First-principles data

We ran DFT-PBEsol on Fe8Li3ZnGe4 (iron lithium zinc germanide) (space group I4/mmm) and found that its calculated bandgap energy is 0.00 eV. When C6H18Cl4P2Si (space group P21/c) (under an applied pressure of 1 GPa) is calculated with r2SCAN+D3(BJ), the calculated bandgap energy is 4.81 eV. We ran MS-B86bl on Sr6In2O (space group Fm-3m) (+1% uniaxial strain along [111]) and found that its calculated bandgap energy is 0.00 eV. When Hg2Cd5S7 (mercury cadmium sulfide) (space group I-4m2) is calculated with DFT-HSE06, the calculated bandgap energy is 1.40 eV. We ran OFR2 on BaLaMn2S5 (barium lanthanum manganese sulfide) (space group P4/mmm) ((001)-plane biaxial strain: +1.5%) and found that its calculated bandgap energy is 0.00 eV. When Cd3MgS2Te2 (space group Pmm2) is calculated with DFT-PBEsol, the calculated bandgap energy is 0.79 eV. We ran DFT-HSE06 on Ti5Ni3 intermetallic (space group Im-3m) and found that its calculated bandgap energy is 0.00 eV. When FeIn2 (space group Fddd) is calculated with DFT-HSE06 (remark: not the ground state), the calculated bandgap energy is 0.00 eV.